First-principles data

* LaYNiIr (Amm2, No. 38): r²SCAN field gradient Vzz (La) -3.18 ×10²¹ V/m², field gradient's asymmetry (La) 0.73, quadrupole coupling size (La) 15.8 MHz, highest NQR line (La) 3.20 MHz, field gradient Vzz (Y) 4.86 ×10²¹ V/m², field gradient's asymmetry (Y) 0.86
* Cr3Ni12Cu (P4/mmm, No. 123): r²SCAN field gradient Vzz (Cu) 1.05 ×10²¹ V/m², field gradient's asymmetry (Cu) 0.00, quadrupole coupling size (Cu) 5.57 MHz, highest NQR line (Cu) 2.79 MHz
* SrCrSn(PO4)3 (R-3, No. 148): r2SCAN+U field gradient Vzz (Cr) -0.30 ×10²¹ V/m², field gradient's asymmetry (Cr) 0.00, quadrupole coupling size (Cr) 1.09 MHz, highest NQR line (Cr) 0.544 MHz, field gradient Vzz (Sn) -1.27 ×10²¹ V/m², field gradient's asymmetry (Sn) 0.00
* Ba3Ag4Ge2 (C2/m, No. 12): r²SCAN field gradient Vzz (Ge) -7.56 ×10²¹ V/m², field gradient's asymmetry (Ge) 0.47, quadrupole coupling size (Ge) 35.8 MHz, highest NQR line (Ge) 5.86 MHz
* PdGa3 (Pnma, No. 62): r²SCAN field gradient Vzz (Pd) 2.33 ×10²¹ V/m², field gradient's asymmetry (Pd) 0.01, quadrupole coupling size (Pd) 37.1 MHz, highest NQR line (Pd) 11.1 MHz
* Sr2Ir2Cu (Immm, No. 71): r²SCAN field gradient Vzz (Sr) -7.78 ×10²¹ V/m², field gradient's asymmetry (Sr) 0.89, quadrupole coupling size (Sr) 57.4 MHz, highest NQR line (Sr) 8.92 MHz, field gradient Vzz (Cu) -5.33 ×10²¹ V/m², field gradient's asymmetry (Cu) 0.56
* La2RhIn6Sn2 (P4/mmm, No. 123): r²SCAN field gradient Vzz (La) 0.80 ×10²¹ V/m², field gradient's asymmetry (La) 0.00, quadrupole coupling size (La) 3.97 MHz, highest NQR line (La) 0.851 MHz, field gradient Vzz (Rh) -0.96 ×10²¹ V/m², field gradient's asymmetry (Rh) 0.00
* Ga3Sn(BO3)4 (R32): r²SCAN field gradient Vzz (Ga) -1.11 ×10²¹ V/m², field gradient's asymmetry (Ga) 0.03, quadrupole coupling size (Ga) 4.59 MHz, highest NQR line (Ga) 2.29 MHz, field gradient Vzz (Sn) -4.20 ×10²¹ V/m², field gradient's asymmetry (Sn) 0.00
* Rb5CuP2 (R-3m, No. 166): r2SCAN+rVV10 field gradient Vzz (Cu) -10.8 ×10²¹ V/m², field gradient's asymmetry (Cu) 0.00, quadrupole coupling size (Cu) 57.5 MHz, highest NQR line (Cu) 28.8 MHz, field gradient Vzz (P) -0.69 ×10²¹ V/m², field gradient's asymmetry (P) 0.00
* RhCu6 (R-3m): r²SCAN field gradient Vzz (Rh) -1.86 ×10²¹ V/m², field gradient's asymmetry (Rh) 0.00
* K3MgBr5 (I4/mcm): r2SCAN+rVV10 field gradient Vzz (Mg) -0.53 ×10²¹ V/m², field gradient's asymmetry (Mg) 0.00, quadrupole coupling size (Mg) 2.57 MHz, highest NQR line (Mg) 0.771 MHz
* SrCdGeCl6 (P42nm): r2SCAN+rVV10 field gradient Vzz (Ge) -1.05 ×10²¹ V/m², field gradient's asymmetry (Ge) 0.37, quadrupole coupling size (Ge) 4.96 MHz, highest NQR line (Ge) 0.817 MHz
* NbPd2Au6 (C2/m, No. 12): r²SCAN field gradient Vzz (Nb) -3.27 ×10²¹ V/m², field gradient's asymmetry (Nb) 0.36, quadrupole coupling size (Nb) 25.3 MHz, highest NQR line (Nb) 4.17 MHz, field gradient Vzz (Pd) -4.68 ×10²¹ V/m², field gradient's asymmetry (Pd) 0.55
* Y2Mg5 (Ibam): r²SCAN field gradient Vzz (Y) 3.45 ×10²¹ V/m², field gradient's asymmetry (Y) 0.40
* KNaPbCl6 (P-31c, No. 163): r2SCAN+rVV10 field gradient Vzz (K) -0.096 ×10²¹ V/m², field gradient's asymmetry (K) 0.00, quadrupole coupling size (K) 0.140 MHz, highest NQR line (K) 0.070 MHz, field gradient Vzz (Na) 0.23 ×10²¹ V/m², field gradient's asymmetry (Na) 0.00
* MoP5O15 (P21/m, No. 11): r2SCAN+U+rVV10 field gradient Vzz (Mo) 10.4 ×10²¹ V/m², field gradient's asymmetry (Mo) 1, quadrupole coupling size (Mo) 5.53 MHz, highest NQR line (Mo) 1.47 MHz